Calculated properties

## Ga6AsSb5 (Pmm2), In substituting for Ga (site 1 of 4), 1 in 12
PBE0 results
calculated widest gap near the Fermi level: 1.141 eV
calculated gap between filled and empty levels: 1.141 eV

## w-AlN, (10-10) facet, 10.8 Å thick film
DFT (PBEsol) results
remark: doubtful: it includes the strain energy of another functional's geometry
surface energy: 2.27 J/m²

## MgHgSeTe (P3m1), Al substituting for Mg, 11.1% Al
r2SCAN meta-GGA results
lattice constant a: 4.493 Å
lattice constant c: 7.208 Å
mean distance from the doped site to its 4 nearest neighbours: 2.587 Å
change in volume per atom: 0.227 %

## AuI (P4₂/ncm), tellurium on the iodine site, 25% Te doping, +3% biaxial strain in the (001) plane
PBE+D3(BJ) results
remark: doubtful: the moment doesn't fit the electron count, so bands are partly filled on this k-mesh
net spin moment of the cell: 0.667 μB
largest spin moment on one atom: 0.226 μB